Calculated properties

| formula | symmetry | case | functional | remark | result |
|---|---|---|---|---|---|
| HCl on Si(111) whose top Si atoms each carry one Cl | - | adsorbed without dissociation, 0.87/nm² | r2SCAN+rVV10 | - | E_def,surf 0.00 eV; molecular deformation energy on adsorption 0.00 eV; ΔE_int of the deformed adsorbate and slab -0.15 eV; nonlocal dispersion contribution to the adsorption energy -0.08 eV; ΔZPE of adsorption 0.02 eV; highest adsorbate harmonic frequency 2920 cm-1 |
| a-Ga2O3 | - | Ga atom (bonded to 5 O at 1.86 to 2.01 Å), defect-free, melt-quenched sample 4 | HSE06 on r2SCAN geometries | such values missed their lab check; a learned potential made the glass; the sign means little, as η is near 1 | gallium-71 quadrupolar coupling C_Q 3.6 MHz |
| a vacancy of Sn beside a vacancy of S in free-standing monolayer 1T-SnS2 | - | - | dielectric-dependent range-separated hybrid r2SCAN | one charge is never the lowest in HSE06 (negative U); an unsure charge correction; such values missed their lab check | ε(-/2-) − E_v 2.85 eV; E_c − ε(-/2-) 0.74 eV; ε(-1/-2) vs. vacuum -5.18 eV |
| low-density amorphous structure of InGaZnO4 at 4.75 grams per cubic centimetre | - | Ga atom (neighbours O at 1.80, 1.80, 1.86 and 1.97 Å; nearest metal Zn at 2.96 Å; 2.42 Å from the defect) at interstitial H (charge +1; as a hydroxyl; nearest metals Ga at 2.4 Å, In at 2.6 Å, Zn at 2.8 Å, Ga at 3.2 Å and Zn at 3.3 Å) | r2SCAN ΔSCF | not checked against measurements; a learned potential made the glass; without the cell's charged background, about 0.2 eV higher per unit of positive charge | gallium 2p core-level binding energy minus its mean value in the film without defects 0.34 eV |
| single N-for-O substitution in an amorphous oxide with cation composition In:Ga:Zn = 1:3:2 | - | -1 charge state, nitride N coordinated by one Ga (1.81 Å) and three Zn (1.90, 1.95, 2.05 Å) | DFT (r2SCAN) | a learned potential made the glass | harmonic frequency of the defect's highest localized mode with the host clamped 748 cm-1; Bader charge of that N -1.55 e |
| Si32C16O48H32 supercell representing OSG (SiCOH) with one CH2 bridge per three oxygen bridges | - | one triplet O2 molecule | r2SCAN+rVV10 | not checked against measurements; the glass is a bond-switching model; the search can miss sites where the gas takes an electron or reacts | solution energy E_sol at the lowest-energy site (gas-phase reference, negative = bound, median over 5 simulation cells) -0.29 eV; solution energy E_sol including ZPE at the lowest-energy site (vs. the free gas, negative = bound, median of 5 cells) -0.27 eV |
| (Ca, Zr)-codoped w-AlN with Ca on 16.7% and Zr on 16.7% of cation sites | - | (0001)-oriented film at +1% biaxial strain, single Al32Ca8Zr8N48 special quasirandom structure, monodomain | r2SCAN+rVV10 | - | frozen-ion piezoelectric stress coefficient e33 -0.48 C/m2; ion-relaxation contribution to e33 2.49 C/m2; clamped-ion elastic stiffness C33 354 GPa |
| BuOH adsorbed on W(110), with half a layer of O in threefold hollows (2×1) | - | adsorbed without dissociation, 0.88/nm² | r2SCAN+rVV10 | - | net atoms-in-molecules (Bader) charge on the adsorbate 0.06 e; ΔWF on adsorption -0.97 eV |
| Si-terminated bare CoSi2(111) surface (outermost trilayer Si-Co-Si) | - | Mo atom (in Cl3Mo; bonded to 3 Cl, and to 4 Si and 3 Co of the surface) of reacted MoCl5 (split into Cl3Mo (on Co and Si), Cl (on Co and Si) and Cl (on Si)), adsorption density 0.91 nm⁻² | r2SCAN ΔSCF on r2SCAN+rVV10 geometries | its lab check passed, but had no case like this; its calibration, in a metal, may not carry over; other products may be lower; less sure for a transition metal in a compound | Mo 3d5/2 BE (vs. E_F, one-point calibration to experiment) 227.53 eV |
| (Zn, Hf)-codoped w-GaN with Zn on 16.7% and Hf on 16.7% of cation sites | - | (0001)-oriented film at -2% biaxial strain, single Ga32Zn8Hf8N48 special quasirandom structure, monodomain | DFT (r2SCAN) | the same calculation in r2SCAN+rVV10 missed its lab check | effective d33 of a film clamped by its substrate, along the film normal 2.68 pm/V |
| Te vacancy in freestanding monolayer GaTe | - | - | hybrid DFT (HSE06) | such values missed their lab check | ε(2+/+) − E_v 0.11 eV; E_c − ε(2+/+) 2.07 eV; ε(+2/+1) vs. vacuum -5.62 eV; ε(+/0) − E_v 0.23 eV; E_c − ε(+/0) 1.95 eV; ε(+1/0) vs. vacuum -5.50 eV |
| a-SiC:H with 42 at.% H (modeled as Si40C44H60) | - | reaction Si-C + HF → Si-F + H-C of one molecule with one Si-C bond, single typical site, bond length 1.92 Å, first shell of target Si: 4 C, of leaving C: 2 H and 2 Si, angles to the bond at C: 103°, 109°, 120° | r2SCAN+rVV10 | the glass is a bond-switching model; the highest of 2 saddles | ZPE of the transition state minus that of the free gas and the empty glass 0.06 eV |
| BaNi12B6 (barium nickel boride) | No. 166 | at the r2SCAN equilibrium geometry | PBEsol + Boltzmann transport with a constant mean free path | not checked against measurements | orbital magnetoresistance with the field perpendicular to the current (three-axis average, field × mean free path = 100 T nm) 2.4 %; orbital magnetoresistance with the field perpendicular to the current (three-axis average, field × mean free path = 1000 T nm) 49 %; orbital Δρ/ρ (B ∥ I, three-axis average, Bℓ = 100 T nm) 1.1 %; orbital Δρ/ρ (B ∥ I, three-axis average, Bℓ = 1000 T nm) 19 % |
| appearance of F⁺ from gaseous WF2Cl4 under electron impact (co-products: WFCl4 + 2 e⁻) | - | - | PBE0-D3(BJ)//ωB97X-D3(BJ) | not checked against measurements | 0 K thermochemical limit for the reaction 21.29 eV |
| the aqueous cleavage of the Si-O bond of Si(OSiH3)2(OH)-OSiH3 (a cluster model of SiO2) by H2F3⁻ | - | 3 further explicit waters, etchant at 1 mol/L, associative path | PBE0-D3(BJ)/SMD//B3LYP-D4 | this method missed its lab check | ΔG‡(25 °C, largest rise from reactants or any earlier minimum) 56.2 kJ/mol; log10 of the Eyring rate constant per bond (s⁻¹) at 25 °C and 1 M etchant 2.9 |
| the reaction SiHI2* → SiHI* + I* on Si-terminated C49-TiSi2(021) (axes a < c < b) | - | - | harmonic transition-state theory on r2SCAN+rVV10//rev-vdW-DF2 | the same calculation in rev-vdW-DF2 missed its lab check on barriers; the saddle has no imaginary mode on a rigid slab; the surface itself rearranges | log₁₀(k_−1/s⁻¹), reverse step, per site with θ = 1 for each reacting adsorbate, T = 300 °C 5.6 |
| second transition state in the aqueous cleavage of the Si-Si bond of SiH(SiH3)(OH)-SiH3 (a cluster model of silicon) by OH⁻ | - | 3 further explicit waters, etchant at 1 mol/L, associative path; at this point: Si-Si breaks | ωB97M-V/SMD//B3LYP-D4 | - | Si-Si WBO (bond to leaving group) 0.24; intrinsic atomic orbital (IAO) charge on the Si center 1.14 e; leaving Si atom charge (IAO) -0.23 e |
| CH2CO(ads) → CH2(ads) + CO(ads) on Co(0001) | - | - | RPBE//rev-vdW-DF2 | not checked against measurements | surface reaction energy ΔE, each adsorbate in its own cell -0.66 eV |
| alpha-cristobalite SiO2 (101) surface bearing 4.9 F per square nanometre | - | ligand transfer F* + Ga(CH3)3 → CH3* + GaF(CH3)2, which hands CH3 to a top Si atom (originally bonded to 3 O and 1 F), 1.63 nm² surface cell | transition-state theory on RPBE//r2SCAN+rVV10 | r2SCAN+rVV10 missed its lab check on barriers | log10 r (r in s⁻¹ per free site) from the gas phase at 1 Torr, 150 °C -19.1; log10 r (r in s⁻¹ per free site) from the gas phase at 1 Torr, 250 °C -15.6; log10 r (r in s⁻¹ per free site) from the gas phase at 1 Torr, 350 °C -13.1 |
| Ga0.75Sc0.25N with 12.5% cation-site Y doping in the layered-hexagonal (h-BN-type) phase, layers held planar | - | σ = 0, single SQS configuration, Ga30Sc12Y6N48 | HSE06 on r2SCAN+rVV10 geometries | not checked against measurements | total energy difference with respect to the wurtzite phase 194.8 meV per formula unit |
| a-SiBCN containing 8 at.% H (Si28B24N54C8H10 cell) | - | one N2 molecule, most stable site in a single supercell, center 3.06 Å from the nearest unperturbed host atom, shortest guest–host distance d(N–H) = 2.64 Å, static | r2SCAN+rVV10 | the glass is a bond-switching model; for the intact gas, which may also react with the glass | harmonic vibrational frequency of the guest's highest mode with the glass atoms frozen 2490 cm-1; 2nd highest guest harmonic frequency in the frozen-host approximation 90 cm-1; 3rd highest harmonic vibrational wavenumber of the guest in the rigid glass 70 cm-1; harmonic wavenumber ν̃ of the 4th highest guest mode in a rigid glass matrix 50 cm-1; harmonic wavenumber ν̃ of the 5th highest guest mode in a rigid glass matrix 40 cm-1 |
| reaction of H3PO4(aq) with the low-k SiOCH model cluster Si(OSiH3)3-CH3 that cleaves the Si–C bond | - | 1 M etchant, +3 explicit H2O, direct reaction, no adduct formed | r2SCAN-D4/SMD//B3LYP-D4 | this method missed its lab check | reactant-complex free energy at 25 °C, referenced to the free reactants 26.8 kJ/mol; Gibbs energy of the transition state relative to the separated reactants (Si-O forms, Si-C breaks and 2 H transfers, 25 °C) 175.5 kJ/mol; relative free energy of the product complex (PC) at 25 °C, with the sum of the isolated reactants set to zero -73.1 kJ/mol |
| CHF2⁻ + CF3CH2OCF2 fragmentation channel in DEA to gaseous CF3CH2OCF2CHF2 | - | parent molecule: 1,1,2,2-tetrafluoroethyl 2,2,2-trifluoroethyl ether | PBE0-D3(BJ)//ωB97X-D3(BJ) | not checked against measurements | 0 K thermochemical limit for the reaction 3.31 eV |
| HBr adsorbed on the Si-terminated NbSi2(10-12) surface | - | - | rev-vdW-DF2 | this method missed its lab check | energy of adsorption (negative = exothermic) -0.26 eV |